Calculated properties

* diamond cubic Si (Fd-3m), interstitial Re, charge 0, spin 1/2, about D2 symmetry, nucleus: Si with 4 Si at 2.35 to 2.36 Å, 5.95 Å from the atom with the most spin, mean of 4 alike: DFT-HSE06 (remark: sensitive to the k-mesh; the isotropic part lacks core polarization) isotropic HFCC of ²⁹Si -14.3 MHz, ²⁹Si anisotropic hyperfine parameter b (with A∥ = a + 2b) -0.79 MHz